DFT results

formula; space group; method; result
Ga₂Al₃As₄Sb; No. 160; PET-OMat-S (machine-learned potential); second-order elastic constant C44 32.93 GPa
CdCl2; P-3m1; vdW-DF-C09; "second-order elastic constant C44 9.07 GPa; Poisson's ratio (Hill) 0.293"
FeCoNiAl; P4mm; EAM (force field); "second-order elastic constant C44 88.57 GPa; Poisson's ratio (Hill) 0.317"
SbNbN₂Cl₂; No. 160; SevenNet-0+D3(BJ) (machine-learned potential); "second-order elastic constant C44 14.00 GPa; Poisson's ratio (Hill) 0.402"